With MACE-MPA-0 (machine-learned potential), we obtain for Ir incorporated on the Co sublattice (next to 4 Mn and 8 Ni) in Ni4Co2FeMn (space group No. 123) (1/8 substitution) a substitutional energy of -0.3 eV.
With r²SCAN, we obtain for Mn incorporated on the Cu sublattice (site 4 of 5) in Cu5Pt6 (space group No. 1) (1/15 substitution) a lattice parameter a of 4.681 Å, a unit cell dimension b of 6.014 Å, a lattice parameter c of 6.024 Å, a mean distance between the dopant and its 12 nearest neighbours of 2.700 Å and a ΔV/V (per-atom volumes) of 0.619 %.
With r²SCAN, we obtain for half-Heusler RhScTe a theoretical bandgap energy of 0.8 eV.
With LDA, we obtain for a neutral vacancy on the Se sublattice in ordered NbS0.5Se0.5Te (space group No. 156) (24-site supercell) (remark: doubtful: the cells may differ in a second way, such as a distortion that only some of them made, so their differences needn't come from the stated change) an electronic DOS in a window of about ±0.4 eV centered on the Fermi energy of 0.566 states/eV per atom.
Calculations on ordered Sn0.75Si0.25O2 (space group No. 10) with r²SCAN yield a highest Gamma-point phonon wavenumber of the calculated cell of 863.2 cm⁻¹.
Calculations on YLi2O6I (11-20) (space group No. 148) (10.3 Å thin film) with PBEsol yield a γ_surf of 1.4 J/m².
Calculations on C incorporated on the N sublattice (site 2 of 2) in WTaN (space group No. 157) (1/9 substitution) with r²SCAN yield an electronic DOS in a window of about ±0.4 eV centered on the Fermi energy of 0.456 states/eV per atom.
Calculations on Nb2CSe2 (space group P-3m1) with r2SCAN+SOC yield an electronic DOS in a window of about ±0.4 eV centered on the Fermi energy of 0.249 states/eV per atom.
Calculations on Al incorporated on the Zn sublattice in Zn2CuPd9 (space group No. 123) (1/8 substitution) with PBEsol yield a substitutional energy of -1.2 eV.
With r2SCAN+SOC, we obtain for ScAgAs2 (space group P4/nmm) an electronic DOS in a window of about ±0.2 eV centered on the Fermi energy of 0.278 states/eV per atom.
Calculations on CuAgSr (space group No. 187) with PBEsol yield a lowest zone-center optical phonon frequency (negative if imaginary) of 94.72 cm⁻¹.
Calculations on Ge substituting for As (site 2 of 2) in a sheet of As2O3 (1 in 8) with LDA (remark: doubtful: it includes the strain energy of another functional's geometry) yield a substitutional energy of 0.6 eV.
With PBEsol, we obtain for Li6NCl3 (11-20) (space group No. 164) (3.6 Å thin film) an electron affinity χ of 2.0 eV.
With PBEsol, we obtain for Sb substituting for Sn in Pt7Sn (space group Fm-3m) (1 in 4) an electronic DOS in a window of about ±0.4 eV centered on the Fermi energy of 0.966 states/eV per atom.
With SCAN, we obtain for Sb incorporated on the Ge sublattice (site 9 of 11) in SnGe11 (space group No. 1) (1/33 substitution) (remark: doubtful: it includes the strain energy of another functional's geometry) a substitutional energy of 0.8 eV.
With r²SCAN, we obtain for a neutral vacancy on the O sublattice (next to 2 Ge and 1 Sn) in ordered Sn0.25Ge0.5Si0.25O2 (space group No. 10) (48-site supercell) a mean radial displacement of the defect's first coordination shell (positive outward) of -0.207 Å and a max. displacement of host atoms of 0.795 Å.